Calculated properties

β-yttrium pyrosilicate, Cu in an interstitial position (Cu_i)
functional: the study of a defect (r2SCAN, against HSE06's band edges)
defect formation enthalpy at mid-gap EF under the growth conditions most favourable to the defect: 2.52 eV
E_f(Cu_i) at EF = E_VBM + Eg/2 with μ_Cu at its elemental value: 2.52 eV

CdInAsTe (Pmn21), Cd vacancy (V_Cd)
functional: the study of a defect (r2SCAN+rVV10, against HSE06's band edges, with one trapped carrier's self-interaction removed)
defect formation enthalpy at mid-gap EF under the growth conditions most favourable to the defect: 1.57 eV

phosphorus trioxide (P4O6) (P21/m), O-site F (F_O)
functional: the study of a defect (r2SCAN+rVV10, against HSE06's band edges)
defect formation enthalpy at mid-gap EF under the growth conditions most favourable to the defect: 0.85 eV

KTl7U2O10 (Pm), O-site N (N_O)
functional: the study of a defect (r2SCAN, against HSE06's band edges)
defect formation enthalpy at mid-gap EF under the growth conditions most favourable to the defect: 2.97 eV

ordered Mg0.25Zn0.75Te (P-43m), H in an interstitial position (H_i)
functional: the study of a defect (r2SCAN, against HSE06's band edges)
defect formation enthalpy at mid-gap EF under the growth conditions most favourable to the defect: 2.11 eV

Zn3Se2S (Cc), Zn-site Li (Li_Zn)
functional: the study of a defect (r2SCAN+rVV10, against HSE06's band edges)
defect formation enthalpy at mid-gap EF under the growth conditions most favourable to the defect: -0.12 eV

Mg3Al4As6S8Cl2 (P-3m1), S-site P (P_S)
functional: the study of a defect (r2SCAN+rVV10, against HSE06's band edges)
defect formation enthalpy at mid-gap EF under the growth conditions most favourable to the defect: 0.46 eV

YCu2ScTeSe3 (P3m1), H in an interstitial position (H_i)
functional: the study of a defect (r2SCAN, against HSE06's band edges)
defect formation enthalpy at mid-gap EF under the growth conditions most favourable to the defect: 1.01 eV

ZnSiN2 (P-4m2), interstitial Cl
functional: the study of a defect (r2SCAN, against HSE06's band edges)
defect formation enthalpy at mid-gap EF under the growth conditions most favourable to the defect: 8.96 eV
E_f(Cl_i) at EF = E_VBM + Eg/2 with μ_Cl at its elemental value: 6.89 eV

CuSi2BN4 (Pmn21), Fe on B's site
functional: the study of a defect (r2SCAN, against HSE06's band edges)
defect formation enthalpy at mid-gap EF under the growth conditions most favourable to the defect: 0.88 eV

cadmium thiogallate (CdGa2S4), S-site P (P_S)
functional: the study of a defect (r2SCAN, against HSE06's band edges)
defect formation enthalpy at mid-gap EF under the growth conditions most favourable to the defect: 1.41 eV

YAl3C3 (P63/mmc), interstitial H
functional: the study of a defect (r2SCAN, against HSE06's band edges)
defect formation enthalpy at mid-gap EF under the growth conditions most favourable to the defect: 0.68 eV